Task: estimate the HSE06 result for As$_{23}$Ga$_{23}$Sn$_2$ (Pmm2).
Answer: calculated energy gap 0.7 eV

Task: estimate the HSE06 result for ordered Ba$_{0.5}$Ca$_{0.5}$Te (Fd$\bar{3}$m).
Answer: calculated energy gap 2.1 eV

Task: estimate the HSE06 result for CuAu-ordered GaAlAs2 (P-4m2).
Answer: calculated energy gap 1.8 eV

Q: What does HSE06 give for In$_8$S$_3$Te$_{12}$ (C2/c)?
A: The calculated energy gap is 1.6 eV.